PBEsol on r2SCAN+rVV10 geometries gives a zero-bias MIM junction of FE Hf0.5Zr0.5O2(001) (Pca2_1) with Mo(110) on both sides (t = 8 cation layers, ordered alloy, bcc Mo strained to film, monodomain, abrupt interfaces, P = 0 for cubic fluorite, +1/2 O per outermost cation at top interface, P up (toward top)) (remark: not checked against measurements) a ΔΦ_Bn (top interface, vs. stoichiometric interface) of 0.09 eV.